Computed values

- TaNbO5 (tantalum niobium oxide) (No. 12), +2% uniaxial strain along [010]: GGA-PBE E_strain 10.57 meV per atom, applied uniaxial stress (σ > 0 for tension) 12.05 GPa
- AuAgTe4 (P2/c), +1.5% uniaxial strain along [010]: PET-OMAD-S+D3(BJ) (machine-learned potential) (remark: doubtful: it relaxed to a cell whose proportions differ from the given one's by over 8%) E_strain 0.733 meV per atom, applied uniaxial stress (σ > 0 for tension) 0.678 GPa
- Al3PAsSb (No. 156), +1.5% shear strain between [0001] and [11-20]: GGA-PBEsol E_strain 0.532 meV per atom, stress in shear 0.471 GPa
- NaLiNb2O6 (sodium lithium niobium oxide) (No. 146), +2.25% shear strain between [0001] and [1-100]: MACE-MPA-0 (machine-learned potential) E_strain 0.576 meV per atom, stress in shear 0.687 GPa
- Pb2SnTiO6 (lead tin titanium oxide) (No. 99), +1% biaxial strain in the (001) plane: r²SCAN E_strain 1.929 meV per atom, average in-plane normal stress (+ tensile, − compressive) 2.383 GPa
- LuAgZnP2 (lutetium silver zinc phosphide) (No. 156), +2% uniaxial strain along [0001]: SevenNet-0+D3(BJ) (machine-learned potential) E_strain 2.004 meV per atom, applied uniaxial stress (σ > 0 for tension) 1.762 GPa
- CdZn2S3 (R3), +2% biaxial strain in the (0001) plane, other dimensions held: GGA-PBE E_strain 6.852 meV per atom, average in-plane normal stress (+ tensile, − compressive) 2.646 GPa
- wurtzite ZnSe (P63mc), +1% biaxial strain in the (0001) plane: PET-MAD-S 1.6 (machine-learned potential) E_strain 1.723 meV per atom, average in-plane normal stress (+ tensile, − compressive) 1.197 GPa
- In5GaP6 (indium gallium phosphide) (No. 6), -3% uniaxial strain along [010]: LDA E_strain 6.855 meV per atom, applied uniaxial stress (σ > 0 for tension) -3.057 GPa
- hexavanadium tridecaoxide (V6O13) (No. 12), -0.5% biaxial strain in the (001) plane: CHGNet 0.3.0 (machine-learned potential) E_strain 0.516 meV per atom, average in-plane normal stress (+ tensile, − compressive) -1.331 GPa
- Si2N2O (Cmc21), -1.6% biaxial strain in the (001) plane: PBEsol+D3(BJ) E_strain 5.022 meV per atom, average in-plane normal stress (+ tensile, − compressive) -4.212 GPa
- GeSc2Se2Te2 (Imm2), -3% biaxial strain in the (001) plane: LDA E_strain 28.18 meV per atom, average in-plane normal stress (+ tensile, − compressive) -6.345 GPa
- Hf2TaNb2C5 (C2/m), +1.12% shear strain between [100] and [010]: PET-OMat-S (machine-learned potential) E_strain 0.994 meV per atom, stress in shear 2.420 GPa
- K2AuAs (Cmcm), +2% biaxial strain in the (001) plane: PET-MAD-S 1.6 (machine-learned potential) E_strain 3.050 meV per atom, average in-plane normal stress (+ tensile, − compressive) 0.732 GPa
- Li2VSe2 (lithium vanadium selenide) (No. 42), +2% biaxial strain in the (001) plane: PET-OMat-S (machine-learned potential) E_strain 3.094 meV per atom, average in-plane normal stress (+ tensile, − compressive) 1.190 GPa
- Ti2S3Se (No. 156), +0.75% biaxial strain in the (0001) plane: rev-vdW-DF2 E_strain 0.790 meV per atom, average in-plane normal stress (+ tensile, − compressive) 1.074 GPa
- Ba2TiSnO6 (barium titanium tin oxide) (No. 123), +2% biaxial strain in the (100) plane: rigid-ion Morse (force field) E_strain 10.52 meV per atom, average in-plane normal stress (+ tensile, − compressive) 6.084 GPa
- Nb4AsP3 (No. 5), +1.5% biaxial strain in the (001) plane: GGA-PBE E_strain 8.748 meV per atom, average in-plane normal stress (+ tensile, − compressive) 5.748 GPa
- InGa6Sb7 (indium gallium antimonide) (No. 44), +0.75% uniaxial strain along [010]: MACE-MPA-0 (machine-learned potential) E_strain 0.344 meV per atom, applied uniaxial stress (σ > 0 for tension) 0.478 GPa
- Zr2Se3S3, freestanding sheet, -2% biaxial strain in its plane: PET-MAD-S 1.6 (machine-learned potential) E_strain 6.797 meV per atom, mean normal membrane stress (tension positive) -2.245 N/m
- Hg2SSe (No. 156), +2.4% biaxial strain in the (0001) plane, other dimensions held: PBE+D3(BJ) E_strain 10.45 meV per atom, average in-plane normal stress (+ tensile, − compressive) 2.424 GPa
- Ni-Al compound NiAl6 (No. 166), -3.6% biaxial strain in the (0001) plane: SevenNet-l3i5 (machine-learned potential) E_strain 19.71 meV per atom, average in-plane normal stress (+ tensile, − compressive) -6.747 GPa
- alpha-quartz SiO2 (P3221), +3% biaxial strain in the (0001) plane, other dimensions held: non-SCC DFTB (tight binding) E_strain 4.945 meV per atom, average in-plane normal stress (+ tensile, − compressive) 2.022 GPa
- Ag6Cr2O8BrCl (No. 99), -3% uniaxial strain along [100], other dimensions held: LDA E_strain 5.954 meV per atom, applied uniaxial stress (σ > 0 for tension) -4.112 GPa